* K6Na6BiSb3 (No. 8): DFT (PBEsol) E_mix (ref. K3Na3Bi2 and K3Na3Sb2, both P3m1) -0.191 meV/atom